Calculated properties

When the calcium fluoride (111) [Fm-3m]/TlAgTe(001) [Pnma] heterojunction is calculated with r2SCAN+rVV10 with HSE06 band edges, the band offset VBM(film) − VBM(substrate) is -5.32 eV and the band offset CBM(film) − CBM(substrate) is 3.29 eV. When R-3m KYS2(0001) on Pnma SrY2O4(100) is calculated with r2SCAN+rVV10 with HSE06 band edges, the band offset VBM(film) − VBM(substrate) is 1.19 eV and the band offset CBM(film) − CBM(substrate) is -0.86 eV. We ran r2SCAN+rVV10 with HSE06 band edges on the Rb<sub>2</sub>P<sub>3</sub>(011) [Fmmm]/K<sub>2</sub>HgO<sub>2</sub>(001) [I4/mmm] heterojunction and found that its band offset VBM(film) − VBM(substrate) is 1.46 eV and its band offset CBM(film) − CBM(substrate) is -0.47 eV. When the RbLaO<sub>2</sub>(10-14) [R-3m]/CdZnTe<sub>2</sub>(100) [P-4m2] [zincblende (110)] heterojunction is calculated with r2SCAN+rVV10 with HSE06 band edges, the band offset VBM(film) − VBM(substrate) is -0.65 eV and the band offset CBM(film) − CBM(substrate) is 2.57 eV. When the germanium selenide (001) [Pnma]/KLaO<sub>2</sub>(10-14) [R-3m] heterojunction is calculated with r2SCAN+rVV10 with HSE06 band edges, the band offset VBM(film) − VBM(substrate) is 2.44 eV and the band offset CBM(film) − CBM(substrate) is -1.36 eV. When the manganese selenide (100) [Fm-3m]/barium oxide (100) [Fm-3m] heterojunction is calculated with r2SCAN+rVV10 with HSE06 band edges, the band offset VBM(film) − VBM(substrate) is 2.58 eV and the band offset CBM(film) − CBM(substrate) is 1.55 eV. We ran r2SCAN+rVV10 with HSE06 band edges on P42/mmc PtS(101) on F-43m BP(110) and found that its band offset VBM(film) − VBM(substrate) is 0.31 eV and its band offset CBM(film) − CBM(substrate) is -0.08 eV. When the strontium peroxide (001) [I4/mmm]/Hf<sub>2</sub>N<sub>2</sub>S(01-11) [P-3m1] heterojunction is calculated with r2SCAN+rVV10 with HSE06 band edges, the band offset VBM(film) − VBM(substrate) is -2.54 eV and the band offset CBM(film) − CBM(substrate) is 0.41 eV. We ran r2SCAN+rVV10 with HSE06 band edges on the Bi<sub>2</sub>Se<sub>3</sub>O<sub>10</sub>(110) [C2/c]/bismuth oxyselenide (103) [I4/mmm] heterojunction and found that its band offset VBM(film) − VBM(substrate) is -1.72 eV. We ran r2SCAN+rVV10 on the silver gallium selenide (103) [I-42d]/copper indium diselenide (103) [I-42d] heterojunction, fit 2 (remark: not checked against measurements) and found that its band offset VBM(film) − VBM(substrate) is -0.52 eV and its band offset CBM(film) − CBM(substrate) is 0.29 eV. We ran r2SCAN+rVV10 with HSE06 band edges on the copper indium diselenide (110) [I-42d]/bismuth indate (100) [Pna2<sub>1</sub>] heterojunction and found that its band offset VBM(film) − VBM(substrate) is 1.75 eV. We ran HSE06 hybrid DFT on the copper gallium sulfide (103) [I-42d]/copper aluminum disulfide (103) [I-42d] heterojunction, fit 4 (remark: not checked against measurements) and found that its band offset VBM(film) − VBM(substrate) is 0.23 eV and its band offset CBM(film) − CBM(substrate) is -0.71 eV. When the lanthanum oxyfluoride (100) [P4/nmm]/calcium orthostannate (010) [Pbam] heterojunction is calculated with r2SCAN+rVV10 with HSE06 band edges, the band offset VBM(film) − VBM(substrate) is 0.60 eV and the band offset CBM(film) − CBM(substrate) is 2.52 eV. We ran r2SCAN+rVV10 with HSE06 band edges on the germanium(110) [Fd-3m]/gallium arsenide (110) [F-43m] heterojunction and found that its band offset VBM(film) − VBM(substrate) is 0.59 eV. In experiments on the interface of Ge with GaAs, the valence band offset is 0.5 eV (in size, film, (111) face, Ga-face (2x2) GaAs substrate, 13 A epitaxial Ge, XPS). We ran r2SCAN+rVV10 with HSE06 band edges on the cadmium selenide (110) [F-43m]/InGaSb<sub>2</sub>(100) [P-4m2] [zincblende (110)] heterojunction (remark: not checked against measurements) and found that its band offset VBM(film) − VBM(substrate) is -1.40 eV and its band offset CBM(film) − CBM(substrate) is -0.12 eV. We ran r2SCAN+rVV10 with HSE06 band edges on the CaMg<sub>2</sub>As<sub>2</sub>(0001) [P-3m1]/lanthanum oxide (0001) [P-3m1] heterojunction and found that its band offset VBM(film) − VBM(substrate) is 2.58 eV and its band offset CBM(film) − CBM(substrate) is -0.85 eV. We ran r2SCAN+rVV10 with HSE06 band edges on the InGaP<sub>2</sub>(100) [P-4m2] [zincblende (110)]/rubidium hydride (100) [Fm-3m] heterojunction and found that its band offset VBM(film) − VBM(substrate) is 1.35 eV and its band offset CBM(film) − CBM(substrate) is -0.77 eV. We ran r2SCAN+rVV10 with HSE06 band edges on the calcium cyanamide (01-12) [R-3m]/boron suboxide (01-12) [R-3m] heterojunction and found that its band offset VBM(film) − VBM(substrate) is -1.43 eV and its band offset CBM(film) − CBM(substrate) is 0.62 eV. We ran r2SCAN+rVV10 with HSE06 band edges on the calcium peroxide (001) [I4/mmm]/zinc diphosphide (001) [P4<sub>3</sub>2<sub>1</sub>2] heterojunction and found that its band offset VBM(film) − VBM(substrate) is -1.67 eV and its band offset CBM(film) − CBM(substrate) is 1.31 eV. We ran r2SCAN+rVV10 with HSE06 band edges on the SrZrN<sub>2</sub>(10-14) [R-3m]/lanthanum scandate (111) [Pnma] heterojunction and found that its band offset VBM(film) − VBM(substrate) is 2.15 eV and its band offset CBM(film) − CBM(substrate) is -2.54 eV. We ran r2SCAN+rVV10 with HSE06 band edges on P6/mmm Li3N(11-20) on Imma Zn2SnO4(001) [spinel (100)] and found that its band offset VBM(film) − VBM(substrate) is 2.13 eV and its band offset CBM(film) − CBM(substrate) is 1.33 eV. We ran r2SCAN+rVV10 with HSE06 band edges on the PbTi<sub>3</sub>O<sub>7</sub>(101) [P2<sub>1</sub>/m]/lanthanum oxyorthosilicate (100) [P2<sub>1</sub>/c] heterojunction and found that its band offset VBM(film) − VBM(substrate) is 0.36 eV and its band offset CBM(film) − CBM(substrate) is -2.59 eV. We ran r2SCAN+rVV10 with HSE06 band edges on Fdd2 Ba3P4(110) on C2/m Ga2O3(100) and found that its band offset VBM(film) − VBM(substrate) is 3.79 eV and its band offset CBM(film) − CBM(substrate) is 0.70 eV. We ran r2SCAN+rVV10 with HSE06 band edges on P42/mnm MgF2(110) on Pn-3m SiC2N4(110) and found that its band offset VBM(film) − VBM(substrate) is -1.56 eV and its band offset CBM(film) − CBM(substrate) is 2.51 eV.